First-principles data

Within DFT (r2SCAN), BaCdSnO4 (Pmc21, no. 26) is found to have a mean distance from Cd to its 7 nearest neighbours of 2.519 Å.